DFT results

When As2GeO8Sr (space group C2/m, monoclinic) is calculated with DFT-r2SCAN, the ΔHf is -1.88 eV per atom.